Task: estimate the r²SCAN+rVV10 result for the reaction O-Ni(C5H5)* + H2 → O-NiH* + CpH (co-reactant's ligand exchange; following O-H* + NiCp2 → O-Ni(C5H5)* + CpH; the grafted Ni is bonded to one O of the surface) on α-cristobalite SiO2(101) with 4.9 single silanols per nm² (1.63 nm² cell).
Answer: ZPE shift of the forward reaction barrier, from the adsorbed state 0.07 eV, ZPE correction to the apparent activation barrier, measured from the separated reactants 0.13 eV, ΔE_ZPE of adsorption, prior to reaction 0.06 eV and ZPE correction to the reaction energy, separated reactants → separated products 0.13 eV